First-principles data

Crystal & Theory & Shortest bond from adsorbate C to surface Ir [Å] & Longest C-C bond length within the adsorbate [Å] \\
\hline
cyclo[C(C)CHCHCHCH](ads) on Ir(211) & rev-vdW-DF2 & 1.99 & 1.48 \\